otherwise H-terminated Si(001)-(2×1), reaction SiHCl3(g) → SiCl3* + H* (dissociative adsorption) at the two atoms of one dimer (bare Ge and bare Ge), 2.36 nm² slab cell
functional: transition-state theory on r²SCAN+rVV10
remark: this method missed its lab check on barriers
log k (base 10, s⁻¹) referenced to the adsorbed state, T = 800 °C: 9.6
log k (base 10, s⁻¹) referenced to the adsorbed state, T = 1000 °C: 10.0

Pbcn HfO2 (100) slab in vacuum (6 cation layers), indices based on a 4.9 × 5.7 × 5.2 Å unit cell, +1.5% in-plane biaxial strain, no adsorbates
functional: one-shot HSE06 on r²SCAN+rVV10 orbitals and geometries
remark: this method missed its lab check; the k-mesh can miss a band edge
E_vac − E_VBM(bulk) averaged over both surfaces: 8.86 eV

a-InGaZnO4 at a low density of 5.53 g/cm³, Ga atom (bonded to 4 O; 2.82 Å from the defect) at an O vacancy holding one H (charge -1; as H on metal; the missing O was bonded to 1 In, 1 Ga and 1 Zn; nearest metals Zn at 1.8 Å, In at 2.4 Å, Ga at 2.8 Å, In at 2.9 Å and Zn at 3.0 Å)
functional: r2SCAN meta-GGA
remark: not checked against measurements; a learned potential made the glass; metals trap two of the electrons, and in HSE06 such forms are almost never as stable as charge +1; includes a lasting rearrangement of the glass; without the cell's charged background, about 0.2 eV higher per unit of positive charge; with the core hole its sign may differ
Ga 1s BE shift (initial state only) vs. mean Ga BE of the defect-free film: 0.44 eV
initial-state chemical shift of the Ga 1s XPS binding energy from the same atom's defect-free value: 0.40 eV

the reaction SiHCl3* → SiCl3* + H* on Co/Si-terminated CoSi2(110)
functional: optB88-vdW//rev-vdW-DF2
remark: not checked against measurements
reaction energy E_rxn, non-interacting separate adsorbates: -0.74 eV

solution-phase reaction H2O2 + GeH2F(SiH3) → H2O + GeHF(OH)(SiH3) (solvent: water), 1 molar in pure water, molecules treated as undissociated, explicit solvent omitted
functional: ωB97M-V/SMD//B3LYP-D4
remark: checked against only a few measurements
Δ_rG(25 °C): -377.6 kJ mol⁻¹
reaction electronic energy: -393.0 kJ mol⁻¹

the gas-phase dissociation TeCl(NMe2)⁻ → TeCl + NMe2⁻
functional: ωB97M-V//ωB97X-D3(BJ)
remark: not checked against measurements
dissociation energy D_0: 2.96 eV

single Au atom adsorbed on clean TiN(111) with Ti as the outermost layer
functional: transition-state theory on rev-vdW-DF2
remark: the same calculation in r2SCAN+rVV10 missed its lab check on barriers; the program warned about an electronic state; only a scale, as the barrier is under 3 kT
single-path hopping rate in the most favourable direction at 400 °C: 9.1e+10 s⁻¹

CH3 adsorbed on the Si-terminated (112) surface of tetragonal MoSi2
functional: optB88-vdW//rev-vdW-DF2
remark: the same calculation in rev-vdW-DF2 missed its lab check
surface binding energy of the adsorbate, E_b (negative if bound): -2.82 eV
formation energy relative to CH4(g) and H2(g): -0.41 eV